compound  space group  system  theory  remark  electron effective mass [m_0]
KSbO3  R-3  under +6.75% shear between [0001] and [11-20]  r²SCAN  -  0.45
GeS  -  ultrathin sheet, in-plane strain: +2.4%, biaxial  revPBE  -  1.15
InAl2GaPAs3  Pm  +1.5% biaxial (001) strain at constant perpendicular cell length  PBEsol  -  0.07
Ga4B3P7  Cm  -  LDA  -  0.33
sodium indium chloride (NaInCl4)  C2/m  -  PBE+D3  -  0.53
cubic Cs3AlF6  Fm-3m  +2% uniaxial strain along [111]  PBE  -  0.44
In2ScGa2AlN6  Cm  +0.5% [001] uniaxial strain  LDA  -  0.20
scandium gallium aluminum oxide (Sc2GaAlO6)  P-6m2  -  PBEsol  -  0.54
Cd2Zn6S6TeSe  Pm  +3% biaxial strain in the (100) plane  PBE  -  0.13
Al3B3N5P  Amm2  -  rev-vdW-DF2  -  0.44
HfSiC2  P6_3mc  -  PBE  -  0.53
Sn2Ge2SSe3  Pm  -  rev-vdW-DF2  doubtful: the k-points may have missed a band edge, or a crossing of bands  0.24
tantalum vanadium oxide (TaVO5)  Pnma  -3.6% biaxial (001) strain at constant perpendicular cell length  PBEsol  -  0.66
ordered Sn0.5Si0.5O2  C222_1  -  PBEsol  -  0.53
magnesium selenide (MgSe)  P6_3mc  -  PBE  -  0.19
ordered W0.25Mo0.75S2  -  ultrathin sheet, ε = +4.5% along the shortest lattice translation, zero transverse strain  GLLB-SC  -  0.36
ordered Si0.75Ge0.25O2  P2  -  PBEsol+U  -  0.42
strontium calcium titanium oxide (SrCaTi2O6)  I-42m  (001) plane strained biaxially by -4.5%  PBEsol  doubtful  1.00
lanthanum scandium aluminum oxide (LaScAl2O6)  R32  -  LAK  doubtful  2.23
ZnSiCl6  P-3  -  r²SCAN  -  1.40
HfSnS4  Pc  -  PBEsol  -  0.55
Lu2Si2O7  P2_1/m  -  r²SCAN  -  0.44
scandium copper aluminum oxide (ScCu2AlO4)  P2/m  -  PBE  -  0.74
yttrium niobium oxide (YNbO4)  Imm2  -  PBE  -  1.17